Computed values

Within RPBE//r2SCAN+rVV10, the reaction SiHCl3(g) → SiHCl2* + Cl* (dissociative adsorption) at the two atoms of one dimer (bare Si and bare Si) on H-covered silicon (001) surface with 2×1 periodicity, apart from the reaction site, containing one subsurface As atom just under the reaction site (2.36 nm² cell) (remark: r2SCAN+rVV10 missed its lab check on barriers) is found to have an Ea from the adsorbed state of 0.51 eV, an ETS relative to separated reactants of 0.78 eV, a reverse activation barrier Ea(rev) of 1.53 eV and a ΔE‡_overall, largest rise from any state to a subsequent one of 0.78 eV.
an isolated pair of neutral F and Se atoms (lowest electronic state found, the interaction energy over the bare nuclei's repulsion) was studied in scalar-relativistic r2SCAN (remark: not checked against measurements), where its interatomic screening function at 1 Å separation equals 0.00880, its interatomic screening function at 1.1 Å separation equals 0.00502, its interatomic screening function at 1.2 Å separation equals 0.00254, its interatomic screening function at 1.3 Å separation equals 0.000924, its interatomic screening function at 1.4 Å separation equals -0.000114 and its interatomic screening function at 1.5 Å separation equals -0.000764.
*HCN → *CH + *N on t-MoSi2(112) (tetragonal phase, Si-terminated) was studied in r2SCAN+rVV10//rev-vdW-DF2 (remark: not checked against measurements; the surface itself rearranges), where its reaction energy with each species adsorbed separately equals -0.95 eV.
Within binary-encounter-Bethe (BEB) theory on Hartree-Fock orbitals with an ωB97M-V threshold, gaseous Mo(iPrCp)H2 (name: dihydrido(isopropylcyclopentadienyl)molybdenum) (remark: not checked against measurements; Hartree-Fock's electronic state may differ from DFT's) is found to have an electron-impact ionization rate constant (Maxwellian EEDF, Te = 2 eV) of 8.9e-16 m³/s, an electron-impact ionization rate constant (Maxwellian EEDF, Te = 3 eV) of 6e-15 m³/s, an electron-impact ionization rate constant (Maxwellian EEDF, Te = 5 eV) of 3.5e-14 m³/s and an electron-impact ionization rate constant (Maxwellian EEDF, Te = 10 eV) of 1.7e-13 m³/s.